formula	system	method	remark	largest displacement of an atom of the sheet [Å]	net spin moment [μB]
one HF molecule on free-standing monolayer h-BN with a divacancy	dissociated and chemisorbed	r2SCAN+rVV10	bonds of the sheet break open; one such state, which may not be the lowest	0.38	0.00
one N2 molecule on free-standing graphene with a six-atom hole (one ring) whose 6 rim atoms are replaced by N	in its physisorption well on the way in	r2SCAN+rVV10	-	0.02	0.00